Calculated properties

Task: estimate the PBE+U result for Pb2HfTiO6 (Fm-3m) (+1.5% biaxial strain parallel to (001)).
Answer: computed band gap Eg 2.34 eV

As measured, Fe (Fm-3m) has a = 3.59 Å (fcc, metastable fcc phase). As measured, Fe (cubic) has a density of 7.87 g/cm³.
Task: estimate the PBEsol result for Fe (Fm-3m) (remark: doubtful).
Answer: mass density 9.264 g/cm³, avg. NN distance rNN 2.419 Å, lattice parameter a 3.421 Å and average nearest-neighbor distance at the 12-coordinate Fe site 2.419 Å

Q: What does SevenNet-l3i5 (machine-learned potential) give for Pb2ZrVS6 (P-3m1)?
A: The volume is 24.3 Å³ per atom.

Task: estimate the PBE result for TiCrS2 (P-3m1) (remark: doubtful).
Answer: volume 15.3 Å³ per atom

Q: What does SCAN give for CoRu (R-3m) (keeping the CoFe lattice) (remark: doubtful)?
A: The electron spin polarization in an energy window around EF is -22.89 %.

Task: estimate the PBEsol result for L12 PdAu3 (Pm-3m).
Answer: mass density 17.75 g/cm³, avg. NN distance rNN 2.846 Å, lattice parameter a 4.026 Å and average nearest-neighbor distance at the 12-coordinate Pd site 2.846 Å

Q: What does LDA give for CsKSnCl6 (P4/nmm) (remark: doubtful: it includes the strain energy of another functional's geometry)?
A: The relative energy E_rel (reference: F-43m ordering) is -4.237 meV per atom.

Task: estimate the LDA result for WMoS2Se2 (P-6m2).
Answer: me* 0.49 mₑ

Task: estimate the HSE06 result for Pb2CuTeO6 (I4/m) (+1% biaxial strain parallel to (001)).
Answer: computed band gap Eg 2.66 eV

Q: What does PBE give for Fe3Al (P63/mmc) (at 12 GPa)?
A: The volume is 11.3 Å³ per atom.

Q: What does MACE-MPA-0+D3(BJ) (machine-learned potential) give for ZnPb3O4 (I4mm)?
A: The min. optical phonon freq. at Γ (imag. as negative) is 62.32 1/cm.

Q: What does PBE give for Ti4Mo4C5 (Cm)?
A: The N(E) within ~0.4 eV of EF is 0.526 states/eV per atom.